Q: What does PBEsol give for the band of the bend of OH bonded to three Mg and Mo (the higher in wavenumber of 2 such; one mode per cell) at the reacting site after the step O-H* + MoO2Cl2 → O-MoO2Cl* + HCl on hydroxylated MgO(111), with 13.1 bridging OH per nm² (in-plane cell area of 0.9 nm²) (remark: not checked against measurements; the product may have lower forms; rough, from few k-points)?
A: The IR intensity per cell summed over both in-plane directions is 43 km/mol.

Task: estimate the ωB97M-V//PBE0-D3(BJ) result for the gas-phase reaction GaCl2(NHMe) → GaHCl2 + HN=CH2 (remark: not checked against measurements).
Answer: ΔH^‡(298 K), single step 184.0 kJ mol⁻¹, ΔG^‡ for one step at 298 K, 1 bar 188 kJ mol⁻¹, ΔG^‡ for one step at 500 K, 1 bar 190 kJ mol⁻¹ and ΔG^‡ for one step at 700 K, 1 bar 193 kJ mol⁻¹

Q: What does PBEsol give for polar orthorhombic (Pca21) Hf0.5Zr0.5O2 with Mn on 6.25% of the cation sites and compensating vacancies on 3.12% of the O sites (stress-free, one quasi-random Hf15Zr15Mn2O62 cell) (remark: not checked against measurements)?
A: The average high-frequency dielectric constant ε_∞ is 5.34.

Task: estimate the r²SCAN-D4//PBE0-D3(BJ) result for the gas-phase reaction Sc(hfac)3 → Sc(hfac)2 + hfac (hfac: hexafluoroacetylacetonato) (remark: not checked against measurements; the functionals disagree widely; the program warned about an electronic state).
Answer: bond dissociation enthalpy (BDE) at 298 K 410.2 kJ mol⁻¹